| Compound | Space group | System | Theory | Remark | Result |
|---|---|---|---|---|---|
| hexagonal B4FeNb | P6/mmm | neutral Va_Nb, 24-atom supercell | r²SCAN+rVV10 | - | density of states within about 0.4 eV of the Fermi level 0.474 states/eV per atom |
| trigonal In3La3Pt2Rh | P31m | Pb_In, site fraction 1/9 | hybrid DFT (HSE06) | - | density of states within about 0.4 eV of the Fermi level 0.550 states/eV per atom |
| CaLaInSn | F-43m | neutral Sn interstitial, 32-atom cell | r²SCAN+SOC | - | density of states within about 0.4 eV of the Fermi level 0.576 states/eV per atom |
| Ca2Co4Ga5Ge | Cm | middle pair | DFT-PBEsol | - | density of states within about 0.4 eV of the Fermi level 0.637 states/eV per atom; interaction energy of the pair (negative for attraction) -0.158 eV |
| hexagonal Co9Ir | P-6m2 | Ni_Co (site 4 of 5), dopant: Ni, 2.78% | BEEF-vdW | - | density of states within about 0.4 eV of the Fermi level 1.009 states/eV per atom; spin polarisation near the Fermi level -44.10 %; net spin moment of the cell 58.12 μB; largest spin moment on one atom 1.668 μB |
| Cr3Si-type Mo3Pt | - | Ir_Pt, dopant: Ir, 12.5% | DFT (LDA) | doubtful | density of states within about 0.4 eV of the Fermi level 1.035 states/eV per atom |
| trigonal C6NbTa4V | P-3m1 | neutral vanadium-on-Ta antisite defect (site 1 of 2), 48-atom supercell | HISS | - | density of states within about 0.4 eV of the Fermi level 0.256 states/eV per atom |
| orthorhombic ordered VTa0.5Nb0.5O4 | Immm | neutral Ta_V, 36-atom supercell | DFT (r2SCAN) | - | density of states within about 0.4 eV of the Fermi level 0.266 states/eV per atom; spin polarisation near the Fermi level 81.54 %; net spin moment of the cell 11.98 μB; largest spin moment on one atom 1.836 μB |
| tetragonal Mo2Ta3 | I4/mmm | neutral H_i, 25-atom supercell | DFT (LDA) | - | density of states within about 0.4 eV of the Fermi level 0.789 states/eV per atom |
| monoclinic I2La | Cm | neutral Va_La, 36-atom supercell | rVV10 | - | density of states within about 0.4 eV of the Fermi level 0.716 states/eV per atom |
| TaW6Mo | P4/mmm | Hf substituting for Ta, 1 in 4 | AM05 | - | density of states within about 0.4 eV of the Fermi level 0.420 states/eV per atom |
| cubic Co4FeTa | F-43m | neutral Fe_Co, 24-atom supercell | DFT-PBEsol | - | density of states within about 0.4 eV of the Fermi level 1.240 states/eV per atom; spin polarisation near the Fermi level -51.47 %; net spin moment of the cell 25.6 μB; largest spin moment on one atom 2.595 μB |
| trigonal AlN6NbW4 | P3m1 | Mo_W (site 4 of 4), dopant: Mo, 6.25% | DFT (r2SCAN) | doubtful: the cells may differ in a second way, such as a distortion that only some of them made, so their differences needn't come from the stated change | density of states within about 0.4 eV of the Fermi level 0.546 states/eV per atom |
| tetragonal Au3PdZr2 | P4mm | - | HSE12s | - | density of states within about 0.4 eV of the Fermi level 0.303 states/eV per atom |
| trigonal K3O9Ta2Zr | P-3m1 | neutral Va_Ta, 30-atom supercell | HISS | - | density of states within about 0.4 eV of the Fermi level 0.171 states/eV per atom |
| L10 MnPd | P4/mmm | Ge substituting for Pd, 1 in 16 | DFT (r2SCAN) | - | density of states within about 0.4 eV of the Fermi level 0.372 states/eV per atom; net spin moment of the cell 0.000 μB; largest spin moment on one atom 4.218 μB |
| D022 Al3V | - | - | WC | - | density of states within about 0.4 eV of the Fermi level 0.297 states/eV per atom |
| cubic BaCa3Pd | Pm-3m | - | hybrid DFT (HSE06) | - | density of states within about 0.4 eV of the Fermi level 0.735 states/eV per atom |
| tetragonal Ca2In12PdPt | I4/mmm | - | optPBE-vdW | - | density of states within about 0.4 eV of the Fermi level 0.386 states/eV per atom; energy of mixing from CaPdIn6 and CaPtIn6 in the P4/mmm structure 0.651 meV/atom |
| In2SnBi2 | C2/m | Tl substituting for In (2-fold site), 1 in 12 | hybrid DFT (HSE06) | doubtful | density of states within about 0.4 eV of the Fermi level 0.403 states/eV per atom |
| Sr2IrGe | Amm2 | neutral Ir vacancy, 32-atom cell | DFT (r2SCAN) | - | density of states within about 0.4 eV of the Fermi level 0.556 states/eV per atom |
| V-phase AlSc2Si2 | - | Cd_Al, site fraction 1/6 | MS-B86bl | - | density of states within about 0.4 eV of the Fermi level 0.337 states/eV per atom |
| Ge2SiC | R3m | - | GFN1-xTB (tight binding) | - | density of states within about 0.4 eV of the Fermi level 0.164 states/eV per atom |
| cubic ordered Ta0.5Nb0.5W | Fm-3m | - | DFT-PBEsol | - | density of states within about 0.4 eV of the Fermi level 0.721 states/eV per atom |